Simulation summary

Formula, System, Theory, Remark, Result
non-crystalline In–Ga–Zn oxide with [In]:[Ga]:[Zn] = 3:1:1, "In atom (neighbours O at 2.07, 2.14, 2.15, 2.19 and 2.34 Å; nearest metal In at 3.29 Å; 2.66 Å from the defect) at an O vacancy (charge +2; the missing O was bonded to 4 In; nearest metals In at 2.2 Å, In at 2.6 Å, In at 2.7 Å, In at 3.1 Å and In at 3.6 Å)", HSE06 on r2SCAN geometries, "such values missed their lab check, which had only other elements; a learned potential made the glass", ¹¹⁵In quadrupolar coupling constant C_Q 152 MHz; electric-field-gradient (EFG) asymmetry η 0.41
second intermediate in the aqueous cleavage of the Si-H bond of Si(SiH3)2(OH)-H (a cluster model of silicon) by OH⁻ with N(CH3)4⁺, "3 further explicit waters, etchant at 1 mol/L, its parts already together, associative path; at this point: with the bond broken and a new group on the center", B3LYP-D4/C-PCM, -, Si–H(leaving group) distance 3.410 Å
α-germanium, "substitutional tin next to substitutional nitrogen, lowest-energy structure taken separately for each charge", HSE06, -, (0/+) defect level above the top of the valence band 0.28 eV; pressure coefficient of ε(+1/0) − EV 13 meV/GPa; pressure coefficient of EC − ε(+1/0) 38 meV/GPa
amorphous Ga-Zn oxide (Ga:Zn = 1:1), "O atom (bonded to 2 Ga and 1 Zn; 3.00 Å from the defect) at an O vacancy (charge 0; the missing O was bonded to 2 Ga and 1 Zn; nearest metals Ga at 1.5 Å, Ga at 1.7 Å, Ga at 3.5 Å, Ga at 3.6 Å and Zn at 3.6 Å)", r2SCAN, such values missed their lab check; a learned potential made the glass; includes a lasting rearrangement of the glass, ¹⁷O C_Q 4.75 MHz; electric-field-gradient (EFG) asymmetry η 0.40